α-CoI2 (space group P-3m1) by PBE0 → theoretical band-gap energy 3.50 eV